Computed values

* Mg$_2$In$_3$ [R$\bar{3}$m], neutral In antisite on the Mg site (In$_{\mathrm{Mg}}$), 35-atom simulation cell, In-rich chemical potentials: PET-MAD-S 1.6 (machine-learned potential) (remark: doubtful: it relaxed to a cell whose proportions differ from the given one's by over 8%) formation energy E$_f$ -0.01 eV
* Au$_6$CuAl$_2$ [Fmmm]: DFT (PBEsol) density of states within about 0.4 eV of the Fermi energy 0.301 states/eV per atom
* wurtzite-derived CdGeN$_2$ (010), 13.7 Å thick: HSEsol+SOC ionization potential 6.42 eV
* CuMoO$_4$-III [P$\bar{1}$]: DFT (PBEsol) (remark: not the ground state; doubtful: the moment doesn't fit the electron count, so bands are partly filled on this k-mesh) density of states within about 0.4 eV of the Fermi energy 0.228 states/eV per atom, near-E$_F$ spin polarization -15.13 %, highest spin magnetic moment among all atomic sites 0.540 Bohr magnetons
* Ta$_6$PdPt [Pm$\bar{3}$]: DFT (PBEsol) E$_f$ -0.30 eV/atom
* Co5NiCu2 [Pmm2], neutral Co vacancy (next to 8 Co and 4 Cu), 32-atom cell: DFT (PBEsol) density of states within about 0.4 eV of the Fermi energy 1.099 states/eV per atom, near-E$_F$ spin polarization -65.87 %, total magnetic moment per cell 32.92 Bohr magnetons, highest spin magnetic moment among all atomic sites 1.677 Bohr magnetons
* ZnTiN$_2$ (010) [Pna2$_1$], 9.7 Å thick: DFT (r2SCAN) surface energy per unit area 1.80 J m⁻²
* Ti$_{10}$B$_5$CSi$_4$ [Pm]: PET-MAD-S 1.6 (machine-learned potential) B$_0$ 150 GPa
* eta-AuSn4 [Ccce], (010) surface, 11.7 Å film: DFT (r2SCAN) surface energy per unit area 0.42 J m⁻²
* YScB$_4$ [P6/mmm], neutral Y antisite on the Sc site (Y$_{\mathrm{Sc}}$), simulation box of 24 atoms: DFT (PBEsol) density of states within about 0.4 eV of the Fermi energy 0.323 states/eV per atom
* Ca$_3$Pd$_2$ [R$\bar{3}$], Hf at the Ca position (Hf$_{\mathrm{Ca}}$) (14-fold site), site fraction 1/18: DFT (PBEsol) substitution energy 0.17 eV
* Mg$_3$PdGa$_2$Al$_3$ (10$\bar{1}$0) [P$\bar{6}$2m], 5.9 Å thick: HLE17 density of states within about 0.2 eV of the Fermi energy 0.443 states/eV per atom